{"compound": "interstitial H near the interface of SiO2 on Si(001) (model 3)", "system": "5.6 Å into the amorphous SiO2 from interface 1, bonded to 1 O at charge +1, bonded to 1 Si at charge -1", "method": "HSE", "remark": "one site in one model; its depth differs with its charge; this method missed its lab check", "transition level above valence band of Si (+1/-1) [eV]": 1.00, "transition level below conduction band of Si (+1/-1) [eV]": 0.12, "transition level above valence band of amorphous SiO2 (+1/-1) [eV]": 4.77, "transition level below conduction band of amorphous SiO2 (+1/-1) [eV]": 2.70}